## ScZrFeGe2 in C2/m
AM05 results
remark: doubtful: it includes the strain energy of another functional's geometry
heat of formation: -0.75 eV per atom